Relaxed structures from a DFT study of In substituting for Al at the Σ5 (310)[001] symmetric tilt grain boundary in θ-CuAl2

They can include metastable forms and reference structures, such as a clean host or a free molecule. Learned potentials proposed many of the starting structures, and made any amorphous part.

A periodic cell (Al63Cu32In), relaxed in r2SCAN:
96
Lattice="12.0028 0 0 0 12.0028 0 0 0 9.5995" pbc="T T T"
Al 2.079 0.911 -0.001
Al 5.074 2.038 -0.001
Al 3.973 5.047 -0.001
Al 5.051 8.051 -0.001
Cu 3.057 2.974 1.212
Cu 8.997 3.011 1.203
Cu 6.005 6.006 1.199
Cu 11.977 6.058 1.211
Cu 3.005 9.005 1.2
Cu 8.998 9.012 1.2
Cu 0.01 11.998 1.204
Cu 6.012 12 1.2
Al 3.964 0.94 2.403
Al 9.949 0.947 2.422
Al 0.966 2.019 2.434
Al 6.958 2.043 2.399
Al 5.058 3.961 2.405
Al 11.023 3.965 2.434
Al 2.075 5.076 2.441
Al 8.042 5.051 2.403
Al 3.971 6.971 2.395
Al 9.942 6.963 2.403
Al 0.96 8.059 2.405
Al 6.957 8.051 2.401
Al 5.051 9.958 2.401
Al 11.043 9.959 2.399
Al 2.049 11.044 2.404
Al 8.048 11.048 2.401
Cu 6.005 0.001 3.599
Cu 3.003 2.999 3.601
Cu 8.993 3.001 3.603
Cu 6.001 6.006 3.599
Cu 12.001 6.003 3.601
Cu 3.006 9.002 3.599
Cu 9.002 9.004 3.599
Cu 0 11.994 3.603
Al 2.06 0.94 4.799
Al 8.046 0.953 4.8
Al 5.048 2.043 4.799
Al 11.045 2.044 4.8
Al 0.95 3.951 4.797
Al 6.947 3.956 4.798
Al 3.962 5.047 4.798
Al 9.942 5.061 4.798
Al 2.047 6.962 4.798
Al 8.04 6.967 4.798
Al 11.045 8.048 4.798
Al 5.054 8.054 4.798
Al 0.957 9.947 4.798
Al 6.96 9.961 4.798
Al 3.968 11.041 4.798
Al 9.955 11.047 4.799
Cu 6.005 0 5.997
Cu 3.001 3 5.996
Cu 8.992 3.002 5.994
Cu 0 6.002 5.996
Cu 6.002 6.006 5.997
Cu 3.005 9.002 5.997
Cu 9.001 9.005 5.997
Cu 0.001 11.993 5.995
Al 3.964 0.94 7.193
Al 9.949 0.947 7.174
Al 0.964 2.02 7.164
Al 6.958 2.043 7.198
Al 5.058 3.961 7.191
Al 11.022 3.965 7.163
Al 8.042 5.05 7.194
Al 2.077 5.077 7.157
Al 3.972 6.971 7.2
Al 9.942 6.963 7.192
Al 0.961 8.059 7.191
Al 6.957 8.051 7.195
Al 5.052 9.958 7.195
Al 11.044 9.958 7.198
Al 2.05 11.044 7.195
Al 8.047 11.048 7.196
Cu 3.058 2.973 8.385
Cu 8.998 3.01 8.394
Cu 6.004 6.007 8.397
Cu 11.975 6.059 8.385
Cu 3.007 9.004 8.396
Cu 8.999 9.011 8.397
Cu 0.009 11.998 8.394
Cu 6.011 12.001 8.397
Al 8.045 0.959 9.598
Al 10.919 1.917 9.598
In 0.882 3.882 9.597
Al 6.96 3.964 9.597
Al 9.915 5.08 9.598
Al 2.046 6.973 9.598
Al 8.027 6.984 9.598
Al 11.039 8.074 9.598
Al 0.964 9.96 9.597
Al 6.956 9.957 9.597
Al 3.985 11.027 9.598
Al 9.96 11.048 9.598

A periodic cell (Al111Cu56In), relaxed in r2SCAN with the first 28 atoms held:
168
Lattice="9.5995 0 0 -2.3999 9.4891 0 0 0 26.7024" pbc="T T T"
Cu 1.197 1.057 0
Cu 3.603 1.057 0
Cu 5.996 1.057 0
Cu 8.403 1.057 0
Al 0 3.394 0
Al 4.8 3.394 0
Al 2.4 5.23 0
Al 7.2 5.23 0
Al 0 6.384 0
Al 4.8 6.384 0
Al 2.4 8.301 0
Al 7.2 8.301 0
Al 0 8.804 1.514
Al 4.8 8.804 1.514
Al 2.4 2.554 1.641
Al 7.2 2.554 1.641
Cu -1.173 4.744 1.987
Cu 1.174 4.744 1.987
Cu 3.627 4.744 1.987
Cu 5.973 4.744 1.987
Cu -1.173 4.744 24.716
Cu 1.174 4.744 24.716
Cu 3.627 4.744 24.716
Cu 5.973 4.744 24.716
Al 2.4 2.554 25.062
Al 7.2 2.554 25.062
Al 0 8.804 25.188
Al 4.8 8.804 25.188
Al 0.001 0.729 2.243
Al 4.8 0.729 2.243
Al 2.399 6.947 2.272
Al 7.199 6.947 2.272
Al -0.004 3.115 3.516
Al 4.796 3.115 3.516
Al -0.002 6.304 3.615
Al 4.797 6.303 3.614
Cu -1.198 8.562 3.786
Cu 1.192 8.563 3.786
Cu 3.601 8.562 3.785
Cu 5.992 8.563 3.786
Al 2.398 1.307 4.074
Al 7.198 1.306 4.075
Al 2.397 4.494 4.214
Al 7.197 4.495 4.213
Al 2.386 6.936 5.371
Al 7.188 6.936 5.371
Al -0.006 0.593 5.46
Al 4.793 0.592 5.46
Cu 1.193 2.828 5.729
Cu 3.59 2.825 5.731
Cu 5.992 2.829 5.728
Cu 8.39 2.827 5.73
Al -0.013 5.073 5.995
Al 4.784 5.072 5.993
Al -0.013 8.289 6.047
Al 4.787 8.285 6.044
Al 2.383 1.197 7.297
Al 7.182 1.194 7.287
Al 2.384 4.407 7.34
Al 7.183 4.408 7.337
Cu -1.22 6.655 7.604
Cu 1.177 6.653 7.605
Cu 3.579 6.653 7.6
Cu 5.976 6.652 7.602
Al 2.374 8.887 7.88
Al 7.178 8.887 7.878
Al -0.017 2.544 7.965
Al 4.784 2.544 7.966
Al -0.03 4.985 9.115
Al 4.774 4.986 9.114
Al -0.028 8.174 9.258
Al 4.772 8.173 9.252
Cu 5.979 0.915 9.549
Cu 8.367 0.916 9.549
Cu 1.174 0.92 9.56
Cu 3.572 0.922 9.561
Al 2.372 3.178 9.722
Al 7.171 3.176 9.715
Al 2.376 6.371 9.813
Al 7.171 6.369 9.813
Al -0.052 2.529 11.081
Al 4.792 2.531 11.084
Al 2.392 8.743 11.099
Al 7.146 8.741 11.098
Cu 5.999 4.739 11.341
Cu 8.338 4.736 11.34
Cu 1.187 4.754 11.335
Cu 3.55 4.752 11.332
Al -0.032 6.932 11.694
Al 4.771 6.939 11.69
Al 2.37 0.539 11.782
Al 7.171 0.679 11.825
Al -0.068 1.147 13.355
Al 4.808 1.148 13.354
In 2.373 3.006 13.355
Al 7.157 3.099 13.358
Al -0.064 4.366 13.354
Al 4.794 4.397 13.354
Al 2.365 6.114 13.35
Al 7.166 6.088 13.351
Cu -1.245 8.399 13.354
Cu 1.178 8.406 13.352
Cu 3.572 8.414 13.354
Cu 5.964 8.41 13.353
Al 2.368 0.536 14.925
Al 7.169 0.676 14.882
Al -0.034 6.932 15.012
Al 4.769 6.939 15.017
Cu 5.996 4.741 15.367
Cu 8.335 4.739 15.365
Cu 1.184 4.755 15.372
Cu 3.547 4.755 15.374
Al -0.054 2.532 15.626
Al 4.79 2.533 15.622
Al 2.389 8.746 15.608
Al 7.142 8.744 15.609
Al 2.372 6.371 16.893
Al 7.167 6.368 16.894
Al 2.366 3.178 16.985
Al 7.166 3.176 16.993
Cu 1.171 0.921 17.143
Cu 3.568 0.923 17.145
Cu 5.975 0.916 17.155
Cu 8.364 0.917 17.158
Al -0.026 8.177 17.449
Al 4.773 8.176 17.454
Al -0.034 4.986 17.592
Al 4.77 4.987 17.593
Al -0.018 2.545 18.739
Al 4.782 2.546 18.738
Al 2.369 8.887 18.826
Al 7.173 8.888 18.828
Cu -1.223 6.658 19.101
Cu 1.174 6.652 19.101
Cu 3.576 6.656 19.106
Cu 5.974 6.652 19.104
Al 2.38 1.196 19.408
Al 7.18 1.194 19.418
Al 2.385 4.407 19.364
Al 7.184 4.41 19.367
Al -0.017 5.074 20.71
Al 4.78 5.072 20.712
Al -0.013 8.289 20.658
Al 4.787 8.286 20.66
Cu 1.192 2.829 20.974
Cu 3.59 2.824 20.973
Cu 5.992 2.83 20.975
Cu 8.389 2.827 20.974
Al -0.004 0.594 21.244
Al 4.795 0.593 21.243
Al 2.384 6.935 21.334
Al 7.185 6.935 21.334
Al 2.398 4.494 22.489
Al 7.197 4.496 22.489
Al 2.393 1.305 22.628
Al 7.193 1.304 22.627
Cu -1.198 8.562 22.917
Cu 1.193 8.563 22.919
Cu 3.602 8.561 22.917
Cu 5.993 8.563 22.919
Al 0 6.304 23.087
Al 4.8 6.304 23.087
Al -0.004 3.117 23.187
Al 4.796 3.117 23.187
Al 2.399 6.946 24.431
Al 7.199 6.947 24.431
Al 0.002 0.727 24.459
Al 4.802 0.727 24.459

A periodic cell (Al111Cu56In), relaxed in r2SCAN with the first 28 atoms held:
168
Lattice="9.5995 0 0 -2.3999 9.4891 0 0 0 26.7024" pbc="T T T"
Cu 1.197 1.057 0
Cu 3.603 1.057 0
Cu 5.996 1.057 0
Cu 8.403 1.057 0
Al 0 3.394 0
Al 4.8 3.394 0
Al 2.4 5.23 0
Al 7.2 5.23 0
Al 0 6.384 0
Al 4.8 6.384 0
Al 2.4 8.301 0
Al 7.2 8.301 0
Al 0 8.804 1.514
Al 4.8 8.804 1.514
Al 2.4 2.554 1.641
Al 7.2 2.554 1.641
Cu -1.173 4.744 1.987
Cu 1.174 4.744 1.987
Cu 3.627 4.744 1.987
Cu 5.973 4.744 1.987
Cu -1.173 4.744 24.716
Cu 1.174 4.744 24.716
Cu 3.627 4.744 24.716
Cu 5.973 4.744 24.716
Al 2.4 2.554 25.062
Al 7.2 2.554 25.062
Al 0 8.804 25.188
Al 4.8 8.804 25.188
Al 0.001 0.73 2.243
Al 4.8 0.729 2.243
Al 2.399 6.947 2.273
Al 7.199 6.947 2.272
Al -0.004 3.114 3.515
Al 4.796 3.113 3.514
Al -0.003 6.303 3.615
Al 4.797 6.303 3.615
Cu -1.199 8.562 3.786
Cu 1.192 8.563 3.786
Cu 3.601 8.562 3.785
Cu 5.992 8.563 3.787
Al 2.398 1.307 4.074
Al 7.199 1.307 4.074
Al 2.398 4.495 4.213
Al 7.197 4.495 4.213
Al 2.387 6.935 5.373
Al 7.186 6.934 5.374
Al -0.006 0.595 5.457
Al 4.794 0.594 5.458
Cu 1.193 2.83 5.727
Cu 3.591 2.828 5.728
Cu 5.993 2.831 5.728
Cu 8.39 2.828 5.73
Al -0.015 5.074 5.996
Al 4.787 5.075 5.997
Al -0.013 8.284 6.046
Al 4.786 8.284 6.046
Al 2.383 1.196 7.287
Al 7.183 1.195 7.287
Al 2.384 4.408 7.337
Al 7.184 4.407 7.344
Cu -1.221 6.654 7.608
Cu 1.177 6.651 7.607
Cu 3.579 6.654 7.606
Cu 5.977 6.653 7.611
Al 2.376 8.887 7.876
Al 7.176 8.889 7.872
Al -0.016 2.545 7.962
Al 4.783 2.548 7.961
Al -0.035 4.985 9.12
Al 4.78 4.988 9.122
Al -0.026 8.176 9.254
Al 4.769 8.181 9.253
Cu 1.176 0.912 9.547
Cu 3.569 0.917 9.545
Cu 5.979 0.923 9.546
Cu 8.369 0.92 9.549
Al 2.371 3.169 9.713
Al 7.174 3.182 9.73
Al 2.375 6.37 9.822
Al 7.173 6.36 9.827
Al -0.029 2.519 11.073
Al 4.772 2.526 11.054
Al 2.374 8.77 11.1
Al 7.166 8.754 11.099
Cu 1.181 4.713 11.319
Cu 3.56 4.715 11.322
Cu 5.995 4.736 11.377
Cu 8.341 4.73 11.368
Al -0.073 6.946 11.682
Al 4.815 6.95 11.679
Al 2.362 0.673 11.815
Al 7.179 0.694 11.823
Al -0.029 1.173 13.355
Al 4.765 1.209 13.355
Al 2.347 3.033 13.372
Al 7.181 3.095 13.358
Al -0.027 4.216 13.353
Al 4.756 4.156 13.354
In 2.373 6.127 13.352
Al 7.161 6.085 13.351
Cu -1.241 8.418 13.353
Cu 5.975 8.425 13.352
Cu 1.15 8.498 13.352
Cu 3.587 8.504 13.354
Al 2.359 0.663 14.896
Al 7.177 0.69 14.885
Al -0.076 6.944 15.024
Al 4.812 6.949 15.026
Cu 5.992 4.737 15.329
Cu 8.338 4.732 15.337
Cu 1.178 4.714 15.387
Cu 3.557 4.716 15.384
Al -0.032 2.521 15.634
Al 2.371 8.771 15.608
Al 7.162 8.755 15.609
Al 4.77 2.528 15.654
Al 2.371 6.368 16.885
Al 7.17 6.358 16.88
Al 2.365 3.169 16.994
Al 7.168 3.182 16.977
Cu 1.173 0.912 17.158
Cu 3.565 0.918 17.162
Cu 5.976 0.923 17.159
Cu 8.365 0.92 17.158
Al -0.024 8.178 17.453
Al 4.771 8.183 17.454
Al -0.038 4.986 17.586
Al 4.777 4.988 17.584
Al -0.018 2.546 18.742
Al 4.782 2.549 18.744
Al 2.372 8.886 18.831
Al 7.171 8.888 18.834
Cu 1.175 6.649 19.099
Cu -1.223 6.655 19.098
Cu 3.577 6.654 19.099
Cu 5.975 6.652 19.095
Al 2.379 1.196 19.419
Al 7.18 1.194 19.419
Al 2.385 4.408 19.367
Al 7.184 4.408 19.361
Al -0.019 5.073 20.709
Al 4.783 5.074 20.708
Al -0.013 8.284 20.658
Al 4.787 8.284 20.658
Cu 1.192 2.83 20.977
Cu 3.59 2.826 20.976
Cu 5.992 2.832 20.976
Cu 8.389 2.827 20.974
Al -0.005 0.595 21.246
Al 4.796 0.594 21.245
Al 2.386 6.934 21.333
Al 7.184 6.933 21.331
Al 2.398 4.495 22.489
Al 7.197 4.496 22.489
Al 2.393 1.304 22.629
Al 7.194 1.305 22.628
Cu -1.198 8.561 22.916
Cu 1.193 8.563 22.919
Cu 3.602 8.561 22.917
Cu 5.993 8.563 22.919
Al 0 6.303 23.087
Al 4.801 6.303 23.086
Al -0.004 3.116 23.188
Al 4.797 3.116 23.188
Al 2.399 6.946 24.431
Al 7.198 6.947 24.432
Al 0.002 0.727 24.459
Al 4.802 0.727 24.459

A periodic cell (Al111Cu56In), relaxed in r2SCAN with the first 28 atoms held:
168
Lattice="9.5995 0 0 -2.3999 9.4891 0 0 0 26.7024" pbc="T T T"
Cu 1.197 1.057 0
Cu 3.603 1.057 0
Cu 5.996 1.057 0
Cu 8.403 1.057 0
Al 0 3.394 0
Al 4.8 3.394 0
Al 2.4 5.23 0
Al 7.2 5.23 0
Al 0 6.384 0
Al 4.8 6.384 0
Al 2.4 8.301 0
Al 7.2 8.301 0
Al 0 8.804 1.514
Al 4.8 8.804 1.514
Al 2.4 2.554 1.641
Al 7.2 2.554 1.641
Cu -1.173 4.744 1.987
Cu 1.174 4.744 1.987
Cu 3.627 4.744 1.987
Cu 5.973 4.744 1.987
Cu -1.173 4.744 24.716
Cu 1.174 4.744 24.716
Cu 3.627 4.744 24.716
Cu 5.973 4.744 24.716
Al 2.4 2.554 25.062
Al 7.2 2.554 25.062
Al 0 8.804 25.188
Al 4.8 8.804 25.188
Al 0 0.729 2.242
Al 4.801 0.729 2.243
Al 2.4 6.947 2.272
Al 7.198 6.946 2.272
Al -0.005 3.115 3.512
Al 4.797 3.115 3.512
Al -0.003 6.303 3.614
Al 4.797 6.303 3.615
Cu -1.199 8.56 3.783
Cu 1.192 8.562 3.785
Cu 3.601 8.562 3.785
Cu 5.991 8.562 3.786
Al 2.398 1.306 4.071
Al 7.198 1.307 4.072
Al 2.398 4.498 4.21
Al 7.197 4.496 4.212
Al 2.387 6.934 5.372
Al 7.184 6.933 5.372
Al -0.006 0.595 5.453
Al 4.794 0.596 5.454
Cu 1.192 2.833 5.719
Cu 3.592 2.832 5.722
Cu 5.994 2.83 5.725
Cu 8.389 2.827 5.727
Al -0.018 5.074 5.994
Al 4.787 5.076 5.995
Al -0.014 8.281 6.041
Al 4.786 8.286 6.047
Al 2.382 1.201 7.267
Al 7.182 1.199 7.29
Al 2.383 4.416 7.321
Al 7.183 4.409 7.337
Cu -1.222 6.652 7.604
Cu 1.175 6.652 7.606
Cu 3.579 6.655 7.609
Cu 5.974 6.651 7.611
Al 2.382 8.882 7.868
Al 7.168 8.882 7.867
Al -0.02 2.563 7.957
Al 4.786 2.558 7.956
Al -0.033 4.993 9.132
Al 4.774 4.987 9.129
Al -0.031 8.167 9.256
Al 4.771 8.169 9.27
Cu 1.163 0.923 9.493
Cu 3.582 0.922 9.495
Cu 5.979 0.915 9.552
Cu 8.365 0.917 9.551
Al 2.371 3.203 9.694
Al 7.171 3.19 9.717
Al 2.37 6.349 9.819
Al 7.175 6.354 9.82
Al -0.064 2.543 11.054
Al 4.804 2.542 11.056
Al 2.401 8.722 11.093
Al 7.135 8.724 11.094
Cu 1.193 4.733 11.358
Cu 3.542 4.731 11.355
Cu 5.995 4.742 11.369
Cu 8.339 4.738 11.371
Al -0.03 6.92 11.722
Al 4.766 6.921 11.715
Al 7.169 0.681 11.829
In 2.37 0.817 11.879
Al 2.366 6.069 13.342
Al -0.11 1.184 13.382
Al 4.847 1.183 13.383
Al 7.163 3.092 13.419
Al -0.021 4.218 13.352
Al 4.753 4.232 13.352
Al 7.162 6.076 13.358
Cu -1.251 8.388 13.39
Cu 1.184 8.386 13.392
Cu 3.566 8.414 13.357
Cu 5.966 8.418 13.353
Al 2.368 3.111 13.708
Al 2.367 0.605 14.947
Al 7.168 0.644 14.908
Al -0.041 6.922 15.024
Al 4.773 6.929 15.001
Cu 5.992 4.735 15.343
Cu 8.338 4.728 15.342
Cu 1.183 4.753 15.367
Cu 3.546 4.756 15.366
Al 7.156 8.749 15.62
Al 2.374 8.752 15.621
Al -0.028 2.531 15.653
Al 4.762 2.535 15.65
Al 2.369 6.37 16.895
Al 7.17 6.357 16.883
Al 2.366 3.173 16.988
Al 7.165 3.179 16.984
Cu 1.17 0.912 17.178
Cu 3.568 0.917 17.181
Cu 5.973 0.919 17.163
Cu 8.364 0.917 17.166
Al 4.771 8.172 17.444
Al -0.027 8.174 17.46
Al -0.035 4.985 17.585
Al 4.771 4.983 17.584
Al -0.02 2.548 18.748
Al 4.782 2.549 18.748
Al 2.375 8.882 18.84
Al 7.166 8.88 18.839
Cu -1.224 6.649 19.101
Cu 1.174 6.646 19.105
Cu 5.974 6.646 19.097
Cu 3.578 6.652 19.103
Al 2.379 1.19 19.431
Al 7.178 1.193 19.423
Al 2.385 4.406 19.365
Al 7.183 4.404 19.366
Al -0.02 5.071 20.713
Al 4.782 5.071 20.711
Al -0.013 8.279 20.663
Al 4.787 8.282 20.659
Cu 1.191 2.831 20.978
Cu 3.589 2.826 20.978
Cu 5.991 2.829 20.979
Cu 8.388 2.825 20.978
Al -0.005 0.593 21.25
Al 4.795 0.594 21.25
Al 2.386 6.932 21.336
Al 7.183 6.931 21.334
Al 2.398 4.494 22.491
Al 7.197 4.494 22.491
Al 2.393 1.303 22.629
Al 7.193 1.304 22.631
Cu -1.198 8.559 22.919
Cu 1.193 8.561 22.922
Cu 3.602 8.56 22.919
Cu 5.992 8.561 22.92
Al 0 6.303 23.088
Al 4.8 6.303 23.087
Al -0.004 3.116 23.19
Al 4.796 3.116 23.19
Al 2.399 6.945 24.432
Al 7.198 6.946 24.432
Al 0.002 0.726 24.46
Al 4.802 0.727 24.46

A periodic cell (Al111Cu56In), relaxed in r2SCAN with the first 28 atoms held:
168
Lattice="9.5995 0 0 -2.3999 9.4891 0 0 0 26.7024" pbc="T T T"
Cu 1.197 1.057 0
Cu 3.603 1.057 0
Cu 5.996 1.057 0
Cu 8.403 1.057 0
Al 0 3.394 0
Al 4.8 3.394 0
Al 2.4 5.23 0
Al 7.2 5.23 0
Al 0 6.384 0
Al 4.8 6.384 0
Al 2.4 8.301 0
Al 7.2 8.301 0
Al 0 8.804 1.514
Al 4.8 8.804 1.514
Al 2.4 2.554 1.641
Al 7.2 2.554 1.641
Cu -1.173 4.744 1.987
Cu 1.174 4.744 1.987
Cu 3.627 4.744 1.987
Cu 5.973 4.744 1.987
Cu -1.173 4.744 24.716
Cu 1.174 4.744 24.716
Cu 3.627 4.744 24.716
Cu 5.973 4.744 24.716
Al 2.4 2.554 25.062
Al 7.2 2.554 25.062
Al 0 8.804 25.188
Al 4.8 8.804 25.188
Al 0 0.727 2.243
Al 4.8 0.727 2.243
Al 2.399 6.945 2.272
Al 7.198 6.946 2.272
Al -0.004 3.112 3.514
Al 4.795 3.112 3.513
Al -0.003 6.3 3.615
Al 4.796 6.299 3.617
Cu -1.199 8.557 3.785
Cu 1.192 8.558 3.785
Cu 3.601 8.558 3.787
Cu 5.991 8.558 3.788
Al 2.397 1.301 4.073
Al 7.198 1.303 4.07
Al 2.397 4.491 4.212
Al 7.198 4.49 4.213
Al 2.386 6.929 5.373
Al 7.186 6.929 5.374
Al -0.005 0.589 5.456
Al 4.791 0.59 5.454
Cu 1.192 2.824 5.726
Cu 3.589 2.822 5.725
Cu 5.993 2.821 5.725
Cu 8.39 2.821 5.729
Al -0.015 5.067 5.993
Al 4.785 5.064 5.995
Al -0.013 8.279 6.044
Al 4.787 8.276 6.048
Al 2.379 1.19 7.287
Al 7.187 1.191 7.29
Al 2.381 4.398 7.336
Al 7.186 4.398 7.338
Cu -1.218 6.647 7.606
Cu 1.173 6.643 7.607
Cu 3.575 6.635 7.61
Cu 5.98 6.634 7.611
Al 2.358 8.883 7.866
Al 7.195 8.887 7.871
Al -0.017 2.54 7.964
Al 4.784 2.519 7.953
Al 4.772 4.94 9.113
Al -0.029 4.971 9.128
Al 4.776 8.238 9.123
Al -0.03 8.165 9.272
Cu 3.564 0.91 9.546
Cu 1.179 0.92 9.555
Cu 5.977 0.91 9.556
Cu 8.374 0.922 9.566
Al 2.364 3.173 9.715
Al 7.181 3.171 9.718
Al 2.351 6.348 9.816
Al 7.196 6.349 9.816
Al -0.025 2.539 11.086
Al 4.766 2.498 11.066
Al 2.336 8.78 11.115
Al 7.202 8.777 11.113
Cu 1.192 4.746 11.366
Cu 3.526 4.657 11.365
Cu 6.011 4.658 11.369
Cu 8.346 4.744 11.367
In 4.769 6.965 11.648
Al -0.03 6.94 11.723
Al 2.369 0.701 11.844
Al 7.172 0.746 11.859
Al -0.016 1.203 13.365
Al 4.751 1.2 13.373
Al 2.336 3.107 13.378
Al 7.198 3.128 13.39
Al 4.762 4.18 13.364
Al -0.029 4.314 13.366
Al 2.341 6.092 13.401
Al 7.19 6.095 13.399
Cu -1.234 8.435 13.363
Cu 1.168 8.437 13.364
Cu 3.553 8.487 13.413
Cu 5.982 8.486 13.411
Al 2.365 0.685 14.887
Al 7.172 0.717 14.892
Al -0.032 6.944 15.011
Al 4.766 6.95 15.023
Cu 3.542 4.754 15.344
Cu 5.99 4.756 15.342
Cu 1.194 4.75 15.366
Cu 8.339 4.749 15.363
Al -0.03 2.55 15.636
Al 2.359 8.769 15.626
Al 7.172 8.77 15.625
Al 4.767 2.551 15.654
Al 2.373 6.376 16.888
Al 7.169 6.376 16.887
Al 2.369 3.194 16.988
Al 7.165 3.194 16.985
Cu 1.174 0.935 17.157
Cu 3.564 0.935 17.159
Cu 5.975 0.934 17.158
Cu 8.366 0.938 17.161
Al -0.026 8.19 17.446
Al 4.775 8.194 17.457
Al -0.032 4.998 17.588
Al 4.77 5.002 17.577
Al -0.018 2.561 18.744
Al 4.782 2.564 18.741
Al 2.372 8.899 18.829
Al 7.172 8.899 18.831
Cu -1.222 6.667 19.1
Cu 1.175 6.663 19.099
Cu 3.578 6.665 19.102
Cu 5.975 6.66 19.1
Al 2.38 1.206 19.417
Al 7.18 1.206 19.418
Al 2.386 4.419 19.367
Al 7.185 4.418 19.366
Al -0.017 5.081 20.708
Al 4.782 5.081 20.709
Al -0.013 8.295 20.659
Al 4.788 8.294 20.658
Cu 1.193 2.838 20.976
Cu 3.59 2.834 20.974
Cu 5.992 2.838 20.975
Cu 8.39 2.834 20.975
Al -0.004 0.601 21.247
Al 4.796 0.601 21.246
Al 2.385 6.939 21.334
Al 7.186 6.939 21.333
Al 2.398 4.5 22.49
Al 7.198 4.501 22.489
Al 2.394 1.309 22.626
Al 7.194 1.31 22.627
Cu -1.198 8.565 22.917
Cu 1.193 8.567 22.919
Cu 3.602 8.566 22.917
Cu 5.993 8.567 22.92
Al 0 6.307 23.087
Al 4.8 6.307 23.088
Al -0.004 3.119 23.187
Al 4.796 3.119 23.186
Al 2.398 6.947 24.43
Al 7.199 6.948 24.431
Al 0.002 0.73 24.46
Al 4.802 0.73 24.459

A periodic cell (Al111Cu56In), relaxed in r2SCAN with the first 28 atoms held:
168
Lattice="9.5995 0 0 -2.3999 9.4891 0 0 0 26.7024" pbc="T T T"
Cu 1.197 1.057 0
Cu 3.603 1.057 0
Cu 5.996 1.057 0
Cu 8.403 1.057 0
Al 0 3.394 0
Al 4.8 3.394 0
Al 2.4 5.23 0
Al 7.2 5.23 0
Al 0 6.384 0
Al 4.8 6.384 0
Al 2.4 8.301 0
Al 7.2 8.301 0
Al 0 8.804 1.514
Al 4.8 8.804 1.514
Al 2.4 2.554 1.641
Al 7.2 2.554 1.641
Cu -1.173 4.744 1.987
Cu 1.174 4.744 1.987
Cu 3.627 4.744 1.987
Cu 5.973 4.744 1.987
Cu -1.173 4.744 24.716
Cu 1.174 4.744 24.716
Cu 3.627 4.744 24.716
Cu 5.973 4.744 24.716
Al 2.4 2.554 25.062
Al 7.2 2.554 25.062
Al 0 8.804 25.188
Al 4.8 8.804 25.188
Al 0.001 0.73 2.243
Al 4.8 0.73 2.243
Al 2.399 6.946 2.271
Al 7.198 6.946 2.272
Al -0.004 3.116 3.516
Al 4.795 3.115 3.513
Al -0.003 6.301 3.616
Al 4.797 6.301 3.616
Cu -1.2 8.56 3.785
Cu 1.191 8.56 3.783
Cu 3.602 8.56 3.782
Cu 5.992 8.561 3.785
Al 2.395 1.306 4.072
Al 7.2 1.307 4.071
Al 2.397 4.496 4.212
Al 7.198 4.492 4.211
Al 4.793 0.603 5.435
Al 2.386 6.934 5.371
Al 7.185 6.929 5.37
Al -0.006 0.595 5.452
Cu 1.192 2.83 5.731
Cu 3.59 2.83 5.727
Cu 5.994 2.83 5.723
Cu 8.391 2.826 5.73
Al -0.015 5.072 5.995
Al 4.786 5.071 5.997
Al -0.017 8.283 6.043
Al 4.789 8.284 6.044
Al 2.379 1.193 7.284
Al 7.187 1.196 7.286
Al 2.384 4.402 7.338
Al 7.183 4.399 7.342
Cu -1.225 6.646 7.607
Cu 5.98 6.645 7.608
Cu 1.17 6.654 7.603
Cu 3.584 6.656 7.601
Al 2.377 8.899 7.837
Al 7.176 8.894 7.867
Al -0.019 2.54 7.969
Al 4.787 2.557 7.955
Al -0.055 4.969 9.132
Al 4.798 4.975 9.134
Al -0.064 8.169 9.247
Al 4.808 8.168 9.247
Cu 5.989 0.945 9.524
Cu 3.559 0.952 9.524
Cu 1.176 0.916 9.564
Cu 8.372 0.913 9.566
Al 2.367 3.183 9.735
Al 7.178 3.18 9.733
Al 2.372 6.181 9.733
Al 7.174 6.363 9.837
Al -0.028 2.525 11.092
Al 4.771 2.532 11.08
In 2.369 8.612 11.065
Al 7.17 8.756 11.119
Cu 1.19 4.735 11.384
Cu 3.547 4.735 11.384
Cu 5.999 4.726 11.379
Cu 8.338 4.721 11.377
Al -0.09 6.913 11.744
Al 4.828 6.912 11.744
Al 2.345 0.734 11.867
Al 7.197 0.733 11.865
Al -0.031 1.19 13.379
Al 4.769 1.185 13.376
Al 2.36 3.11 13.405
Al 7.172 3.106 13.409
Al 4.767 4.239 13.369
Al -0.034 4.265 13.373
Al 2.366 6.079 13.39
Al 7.163 6.089 13.377
Cu -1.238 8.435 13.369
Cu 1.156 8.42 13.425
Cu 3.578 8.419 13.426
Cu 5.973 8.437 13.368
Al 2.367 0.687 14.892
Al 7.17 0.685 14.892
Al -0.047 6.922 15.017
Al 4.781 6.921 15.016
Cu 1.192 4.738 15.365
Cu 3.54 4.736 15.36
Cu 5.992 4.737 15.357
Cu 8.337 4.737 15.36
Al -0.031 2.538 15.647
Al 4.767 2.536 15.65
Al 2.366 8.756 15.637
Al 7.166 8.756 15.617
Al 2.371 6.36 16.894
Al 7.169 6.366 16.888
Al 2.366 3.178 16.992
Al 7.167 3.179 16.991
Cu 1.174 0.918 17.16
Cu 3.565 0.922 17.165
Cu 5.975 0.922 17.161
Cu 8.366 0.92 17.161
Al 4.773 8.178 17.449
Al -0.025 8.177 17.45
Al -0.032 4.986 17.589
Al 4.769 4.986 17.586
Al -0.018 2.549 18.745
Al 4.782 2.55 18.745
Al 2.372 8.887 18.833
Al 7.171 8.888 18.834
Cu -1.223 6.656 19.102
Cu 1.175 6.651 19.104
Cu 3.578 6.655 19.103
Cu 5.975 6.651 19.1
Al 2.38 1.197 19.421
Al 7.181 1.197 19.42
Al 2.385 4.409 19.368
Al 7.185 4.409 19.367
Al -0.019 5.072 20.711
Al 4.783 5.072 20.711
Al -0.013 8.285 20.66
Al 4.788 8.285 20.66
Cu 1.192 2.831 20.978
Cu 3.59 2.826 20.977
Cu 5.992 2.831 20.978
Cu 8.39 2.826 20.977
Al -0.005 0.595 21.249
Al 4.796 0.595 21.248
Al 2.385 6.933 21.336
Al 7.185 6.933 21.335
Al 2.398 4.495 22.491
Al 7.197 4.495 22.49
Al 2.394 1.304 22.63
Al 7.194 1.304 22.629
Cu -1.198 8.561 22.918
Cu 1.193 8.563 22.921
Cu 3.602 8.561 22.918
Cu 5.993 8.562 22.92
Al 0 6.303 23.087
Al 4.8 6.303 23.087
Al -0.004 3.117 23.188
Al 4.796 3.116 23.189
Al 2.399 6.945 24.431
Al 7.198 6.946 24.432
Al 0.001 0.728 24.459
Al 4.802 0.727 24.459
